Computed values

HSE06 predicts that the (010) surface of Al3BNP3 (space group Cm) (3.5 Å film) has an ionization energy of 6.29 eV.
r2SCAN+SOC predicts that the (100) surface of LaPdGa2Si (space group Imm2) (4.2 Å film) has a surface energy of 1.22 J/m².
HSEsol gives Ba5La3S8 (space group R-3m) a density of states within about 0.4 eV of the Fermi level of 0.281 states/eV per atom.
r²SCAN predicts that Nb₄PbLi₁₁O₁₆ (space group P2) has a lattice constant a of 6.202 Å, a lattice constant b of 6.234 Å and a lattice constant c of 8.481 Å.